Computed values

At the r²SCAN+rVV10 level, CH4 adsorbed on GaAs(100)-(2×2), ending in As dimers with one H each (coverage 0.78 per nm², intact) shows a closest-contact distance between adsorbate H and surface Ga atoms not bonded to each other of 3.20 Å and a maximum change in C–H bond length upon adsorption of 0.003 Å.